Simulation summary

Q: What does rev-vdW-DF2 give for In in place of one Ti atom 1.3 Å below the Al-terminated γ-TiAl(110) surface (indices of the four-atom cell)?
A: The height of In above the clean surface's top atoms is -0.63 Å, the displacement of In from the lattice site is 0.68 Å, the distance from In to the nearest Al is 2.77 Å, the distance from In to the nearest Ti is 2.86 Å, the Bader charge of In is -0.87 e and the largest displacement of a host atom is 0.27 Å.